DFT results

| Crystal | Space group | System | Theory | Remark | Result |
|---|---|---|---|---|---|
| SnGdLi | P6_3mc | hydrogen interstitial defect | DFT (r2SCAN) | in a cell of 24 atoms | binding energy of one added H atom 0.10 eV; volume that one added H atom takes up 0.3 Å³ |
| B2AsP | I-42d | hydrogen interstitial defect | r2SCAN+rVV10 | - | binding energy of one added H atom -2.35 eV; volume that one added H atom takes up 7.9 Å³; change of the cell's net moment with one H atom added 1 μB |
| double perovskite SmBa2SbO6 | - | hydrogen interstitial defect | DFT (r2SCAN) | 4f moments left out | binding energy of one added H atom -2.10 eV; volume that one added H atom takes up 12.3 Å³; change of the cell's net moment with one H atom added 0.97 μB |
| Ta2Sc6C7 | C2/m | hydrogen interstitial defect | DFT (r2SCAN) | - | binding energy of one added H atom 1.44 eV; volume that one added H atom takes up -1.3 Å³; change of the cell's net moment with one H atom added -0.94 μB |
| Co4LiP12 | Im-3 | hydrogen interstitial defect | DFT (r2SCAN) | - | binding energy of one added H atom -0.33 eV; volume that one added H atom takes up 4.5 Å³; change of the cell's net moment with one H atom added 0.00 μB |
| InPt3Ge5 | Imm2 | hydrogen interstitial defect | DFT (r2SCAN) | - | binding energy of one added H atom -0.84 eV; volume that one added H atom takes up 7.7 Å³; change of the cell's net moment with one H atom added 0.00 μB |
| tetragonal Ni12P5 | - | hydrogen interstitial defect | DFT (r2SCAN) | in a cell of 17 atoms | binding energy of one added H atom -0.70 eV; volume that one added H atom takes up 5.7 Å³ |
| Zr7N8 | Fmm2 | hydrogen interstitial defect | DFT-LDA | - | binding energy of one added H atom 1.65 eV; volume that one added H atom takes up -0.7 Å³; change of the cell's net moment with one H atom added 0.00 μB |
| NiSn4 | P3121 | interstitial H | DFT (r2SCAN) | - | binding energy of one added H atom -0.74 eV; volume that one added H atom takes up 7.4 Å³; change of the cell's net moment with one H atom added 0.00 μB |
| Al2ScGdO6 | Pmc2_1 | hydrogen interstitial defect | DFT (r2SCAN) | - | binding energy of one added H atom -3.33 eV; volume that one added H atom takes up 5.3 Å³; change of the cell's net moment with one H atom added 1 μB |
| IrSi | P213 | interstitial H | DFT (r2SCAN) | - | binding energy of one added H atom -1.61 eV; volume that one added H atom takes up 4.3 Å³; change of the cell's net moment with one H atom added 0.00 μB |
| rock-salt CaS | Fm-3m | interstitial H | DFT (r2SCAN) | - | binding energy of one added H atom -2.14 eV; volume that one added H atom takes up 2.2 Å³; change of the cell's net moment with one H atom added 1 μB |
| GaNi2Si3 | Pn-3m | hydrogen interstitial defect | DFT (r2SCAN) | - | binding energy of one added H atom -1.28 eV; volume that one added H atom takes up 3.6 Å³; change of the cell's net moment with one H atom added 0.00 μB |
| Rh2Ni | Immm | hydrogen interstitial defect | DFT (r2SCAN) | in a cell of 15 atoms | binding energy of one added H atom -0.13 eV; volume that one added H atom takes up 3.1 Å³ |
| Ag2SrSi2 | I4/mmm | hydrogen interstitial defect | r2SCAN+rVV10 | - | binding energy of one added H atom -0.39 eV; volume that one added H atom takes up 4.9 Å³; change of the cell's net moment with one H atom added 0.00 μB |
| BeZnCd2Te4 | I-4 | hydrogen interstitial defect | DFT (PBEsol) | may include the filling of a band | binding energy of one added H atom -1.67 eV |